First-principles data

Ta substituting for Co at the coincidence interface of Si-terminated CoSi2(111) with two sheets of graphene, 1 solute atom/1.10 nm², supercell matching 3:7 surface cells, rotation θ = 10.9°, ε(graphene) = 0.1%, 0.1% by RPBE+D4 (remark: the same calculation in r2SCAN missed its lab check; an idealized interface, with no sites tried inside the graphene; a lower, rearranged form isn't counted) → Rice-Wang change in the work of separation per solute atom (negative if embrittling) (solute on the CoSi2 fracture surface) 0.08 eV
arsenic at the Σ5 (310)[001] symmetric tilt grain boundary in bcc molybdenum, one segregated atom for every 0.78 nm² of boundary by RPBE (remark: only its sign in r2SCAN was checked against measurements) → Rice-Wang change in the work of separation per solute atom (negative if embrittling) (solute left where the cleavage finds it) -2.01 eV
Ni substituting for Cu at the Σ5 (310)[001] symmetric tilt grain boundary in θ-CuAl2, one solute atom per 0.91 nm² by RPBE (remark: not checked against measurements) → Rice-Wang change in the work of separation per solute atom (negative if embrittling) (solute at its most stable site on either fracture surface) 0.02 eV
fcc Al Σ5 (001) twist grain boundary containing O, one segregated atom for every 0.80 nm² of boundary by GGA-PBEsol (remark: only its sign in r2SCAN was checked against measurements) → Rice-Wang change in the work of separation per solute atom (negative if embrittling) (solute left where the cleavage finds it) 0.13 eV
hcp Ru (11-21)[1-100] symmetric tilt grain boundary containing Hf, one segregated atom for every 0.84 nm² of boundary by RPBE (remark: only its sign in r2SCAN was checked against measurements) → Rice-Wang change in the work of separation per solute atom (negative if embrittling) (solute left where the cleavage finds it) -0.58 eV
B at the Σ13 (510)[001] symmetric tilt grain boundary in bcc W, one segregated atom for every 0.77 nm² of boundary by RPBE (remark: only its sign in r2SCAN was checked against measurements) → Rice-Wang change in the work of separation per solute atom (negative if embrittling) (solute at its most stable site on either fracture surface) 0.65 eV
W at the coincidence interface of Cu(111) with N-terminated WC-type TaN(0001), one solute atom per 0.66 nm², matched at 4:3 surface cells, rotated by 30°, TaN strained by -0.6% and -0.6% by GGA-PBEsol (remark: the same calculation in r2SCAN missed its lab check; an idealized interface, with no sites tried inside the TaN; the two sides sheared, so it depends on the coverage; the fracture surfaces are metastable) → Rice-Wang change in the work of separation per solute atom (negative if embrittling) (solute on the Cu fracture surface) 2.35 eV
P substituting for Co at the Σ3 (112)[1-10] symmetric tilt grain boundary in fluorite CoSi2, one solute atom per 1.04 nm² by RPBE (remark: not checked against measurements; a lower, rearranged form isn't counted; the fracture surfaces are metastable) → Rice-Wang change in the work of separation per solute atom (negative if embrittling) (solute at its most stable site on either fracture surface) -1.88 eV
Cu-for-Mo substitution at the coincidence interface of N-terminated wurtzite AlN(000-1) on tetragonal MoSi2(110), one solute atom per 0.71 nm², with AlN strained -2.8% and -3.1% to fit a 4:9 surface-cell match at 0.1° rotation by RPBE (remark: the same calculation in r2SCAN missed its lab check; an idealized interface, with no sites tried inside the AlN; may depend strongly on the coverage; the conductor would break within itself first; the fracture surfaces are metastable; includes a transfer of charge that parted faces wouldn't have) → Rice-Wang change in the work of separation per solute atom (negative if embrittling) (solute on the AlN fracture surface) -1.87 eV
interstitial B at the coincidence interface of Al-terminated θ-CuAl2(001) with N-terminated WC-type TaN(0001), one solute atom per 1.08 nm², matched at 3:15 surface cells, rotated by 15°, TaN strained by 0.1% and -3.7% by GGA-PBEsol (remark: the same calculation in r2SCAN missed its lab check; an idealized interface, with no sites tried inside the TaN; may depend strongly on the coverage; the conductor would break within itself first; the fracture surfaces are metastable) → Rice-Wang change in the work of separation per solute atom (negative if embrittling) (solute on the CuAl2 fracture surface) -0.09 eV
Mg at the coincidence interface of Mo(110) with N-terminated wurtzite AlN(000-1), one solute atom per 0.84 nm², matched at 6:5 surface cells, rotated by 19.5°, AlN strained by 1.4% and -0.6% by GGA-PBEsol (remark: the same calculation in r2SCAN missed its lab check; an idealized interface, with no sites tried inside the AlN; includes a transfer of charge that parted faces wouldn't have) → Rice-Wang change in the work of separation per solute atom (negative if embrittling) (solute on the AlN fracture surface) -3.96 eV
Au at the coincidence interface of Mo(001) with TiN(001), one solute atom per 0.79 nm², matched at 8:9 surface cells, rotated by 45°, TiN strained by -0.7% and -0.7% by RPBE (remark: the same calculation in r2SCAN missed its lab check; an idealized interface, with no sites tried inside the TiN) → Rice-Wang change in the work of separation per solute atom (negative if embrittling) (solute on the Mo fracture surface) 0.01 eV
Ni at the Mo(110)/TaN(0001) coincidence interface with N-terminated WC-type TaN, one solute atom per 1.05 nm², with TaN strained 1.4% and -0.7% to fit a 15:14 surface-cell match at 0.4° rotation by RPBE (remark: the same calculation in r2SCAN missed its lab check; an idealized interface, with no sites tried inside the TaN; the fracture surfaces are metastable) → Rice-Wang change in the work of separation per solute atom (negative if embrittling) (solute on the TaN fracture surface) -0.07 eV
C at the Σ5 (210)[001] symmetric tilt grain boundary in fcc Ag, one solute atom per 0.75 nm² by RPBE (remark: only its sign in r2SCAN was checked against measurements) → Rice-Wang change in the work of separation per solute atom (negative if embrittling) (solute at its most stable site on either fracture surface) -0.04 eV
Au at the Σ11 (113)[1-10] symmetric tilt grain boundary of fcc Cu, one segregated atom for every 0.85 nm² of boundary by r²SCAN (remark: only its sign was checked against measurements) → Rice-Wang change in the work of separation per solute atom (negative if embrittling) (solute at its most stable site on either fracture surface) -0.38 eV, change in the work of separation per area (solute at its most stable site on either fracture surface) -0.07 J/m²
Ta at the Rh(111)/3C-SiC(111) coincidence interface with Si-terminated SiC, one solute atom per 0.75 nm², with SiC strained 0.7% and 0.7% to fit a 4:3 surface-cell match at 30° rotation by GGA-PBEsol (remark: the same calculation in r2SCAN missed its lab check; an idealized interface, with no sites tried inside the SiC; the conductor would break within itself first; includes a transfer of charge that parted faces wouldn't have) → Rice-Wang change in the work of separation per solute atom (negative if embrittling) (solute on the SiC fracture surface) 3.62 eV
Ta substituting for Co at the coincidence interface of Si-terminated CoSi2(111) with Ta-terminated WC-type TaN(0001), one solute atom per 0.86 nm², with TaN strained -2.2% and -2.2% to fit a 7:12 surface-cell match at 10.9° rotation by RPBE (remark: the same calculation in r2SCAN missed its lab check; an idealized interface, with no sites tried inside the TaN; the conductor would break within itself first) → Rice-Wang change in the work of separation per solute atom (negative if embrittling) (solute on the CoSi2 fracture surface) 0.90 eV
Ti segregant at the N-terminated Ir(111)/TiN(111) coincidence interface, one solute atom per 1.02 nm², with TiN strained 0.8% and 0.8% to fit a 16:13 surface-cell match at 13.9° rotation by GGA-PBEsol (remark: the same calculation in r2SCAN missed its lab check; an idealized interface, with no sites tried inside the TiN) → Rice-Wang change in the work of separation per solute atom (negative if embrittling) (solute on the TiN fracture surface) 0.35 eV
Al segregated to the coincidence interface between W(001) and TiN(001), one solute atom per 0.80 nm², with TiN strained -0.2% and -0.2% to fit a 8:9 surface-cell match at 45° rotation by r²SCAN (remark: this method missed its lab check; an idealized interface, with no sites tried inside the TiN) → Rice-Wang change in the work of separation per solute atom (negative if embrittling) (solute on the W fracture surface) -1.29 eV, change in the work of separation per area (solute on the W fracture surface) -0.26 J/m²
Ti substituting for Ni at the Σ5 (310)[001] symmetric tilt grain boundary in fluorite NiSi2, one solute atom per 0.92 nm² by RPBE (remark: not checked against measurements; may depend strongly on the coverage; the fracture surfaces are metastable; the cut leaves faces that lie above the crystal's plain ones) → Rice-Wang change in the work of separation per solute atom (negative if embrittling) (solute at its most stable site on either fracture surface) 0.05 eV
Sc segregant at the N-terminated Cu(111)/TiN(111) coincidence interface, one solute atom per 0.66 nm², with TiN strained -2.4% and -2.4% to fit a 4:3 surface-cell match at 30° rotation by RPBE (remark: the same calculation in r2SCAN missed its lab check; an idealized interface, with no sites tried inside the TiN; the two sides sheared, so it depends on the coverage) → Rice-Wang change in the work of separation per solute atom (negative if embrittling) (solute on the TiN fracture surface) -1.10 eV
manganese on Mo sites in the tetragonal MoSi2(110) / N-terminated TiN(111) coincidence interface, one solute atom per 0.71 nm², with TiN strained 0.9% and 0.6% to fit a 4:9 surface-cell match at 0.1° rotation by GGA-PBEsol (remark: the same calculation in r2SCAN missed its lab check; an idealized interface, with no sites tried inside the TiN; a lower, rearranged form isn't counted; the host has moments that may be an artifact; the fracture surfaces are metastable) → Rice-Wang change in the work of separation per solute atom (negative if embrittling) (solute on the MoSi2 fracture surface) -0.57 eV
Al-on-Si substitution at the tetragonal-MoSi2(110)/3C-SiC(111) coincidence interface, Si-terminated on the SiC side, one solute atom per 0.71 nm², with SiC strained -2% and -2.3% to fit a 4:9 surface-cell match at 0.1° rotation by GGA-PBEsol (remark: the same calculation in r2SCAN missed its lab check; an idealized interface, with no sites tried inside the SiC) → Rice-Wang change in the work of separation per solute atom (negative if embrittling) (solute on the MoSi2 fracture surface) -0.18 eV
Sb substituting for Si at the metastable form of the coincidence interface of tetragonal MoSi2(110) with O-terminated α-quartz SiO2(0001), one solute atom per 1.59 nm², matched at 9:7 surface cells, rotated by 19°, SiO2 strained by 4.4% and 4% by RPBE (remark: the same calculation in r2SCAN missed its lab check; an idealized interface, with no sites tried inside the SiO2; the partner has distorted; the clean interface may be only metastable; the conductor would break within itself first; the fracture surfaces are metastable; the bare oxygen-rich face may have a lower form) → Rice-Wang change in the work of separation per solute atom (negative if embrittling) (solute on the MoSi2 fracture surface) -1.64 eV